First-principles data

When the (001) face of titanium nickel silicide Ti₃Ni₂Si₄ (space group C2/m) (13.6 Å thick film) is calculated with v2-sregTM, the theoretical E_g is 0.00 eV.

We ran r2SCAN+SOC on the (010) face of tungsten molybdenum germanide WMo₂Ge₆ (space group Immm) (8.2 Å thick film) and found that its electron work function is 4.54 eV.

We ran r2SCAN+SOC on a neutral Te vacancy (site 3 of 5) in Ti3Te5 (space group P-1) (32-atom cell) and found that its near-Fermi-level density of states (DOS, window half-width ≈ 0.4 eV) is 0.779 states/eV per atom.

We ran PET-MAD-S 1.6 (machine-learned potential) on bismuth-site selenium (site 3 of 4) in magnesium bismuth oxide MgBi₄O₈ (space group P1) (1 of 8 replaced) and found that its substitution energy is 0.16 eV.

We ran TM on the (101̄0) face of intermetallic NiAuSn₆ (space group R3̄) (3.7 Å thick film) and found that its theoretical E_g is 0.00 eV.

We ran PBEsol on the niobium vanadium carbide Nb₄VC₅ (space group C2/m) and found that its θ_D^el is 792.1 K.

We ran PBEsol+DMFT on the (001) face of BCCoLa (space group P4/nmm) (7.7 Å thick film) and found that its max. long-lived d moment (PM state) is 0.509 μ_B, its maximum instantaneous local moment of a d shell is 1.458 μ_B and its quasiparticle mass enhancement is 1.664.

We ran r2SCAN on the (112̄0) face of AlNSiTi (space group P6₃mc) (4.2 Å thick film) (remark: doubtful: a label or description may not fit the structure that was computed) and found that its distance between the top and bottom atomic planes of the slab is 3.397 Å.

When the indium titanium gallium antimonide In₆TiGa₁₁Sb₁₈ (space group P1) is calculated with HSE06, the theoretical largest energy gap near the Fermi level is 0.772 eV, the theoretical HOMO-LUMO gap is 0.772 eV and the maximum local spin moment is 0.980 μ_B.

When a neutral yttrium monovacancy in yttrium zirconium antimonide YZrSb (space group I4/mmm) (vs. pure elements, 30 atoms/cell) is calculated with r2SCAN, the formation enthalpy is 2.73 eV.

When a neutral Al vacancy (site 2 of 3) in In3GaAl3As7 (space group Imm2) (28-atom cell, from the pure elements) is calculated with HSE06 (remark: doubtful: it includes the strain energy of another functional's geometry), the formation enthalpy is 4.69 eV.

We ran r2SCAN on neutral zinc on the antimony site (8-fold site) in strontium zinc antimonide SrZnSb₂ (space group I4/mmm) (vs. pure elements, 40 atoms/cell) and found that its formation enthalpy is 0.66 eV.

We ran HSE06 on the (001) face of intermetallic AuAg (space group Pmma) (10.0 Å thick film) (remark: doubtful) and found that its electron work function is 4.88 eV.

We ran HSE06 on the (110) face of intermetallic YScAg₄ (space group P4/mmm) (10.1 Å thick film) and found that its electron work function is 3.77 eV.

When niobium-site vanadium in cation-ordered rock salt Li₃NbO₄ (1 of 4 replaced) is calculated with HSE06, the theoretical largest energy gap near the Fermi level is 4.422 eV and the theoretical HOMO-LUMO gap is 4.422 eV.

When PtNi2Cu3 (space group Cm) is calculated with vdW-DF-C09, the near-Fermi-level density of states (DOS, window half-width ≈ 0.2 eV) is 1.019 states/eV per atom.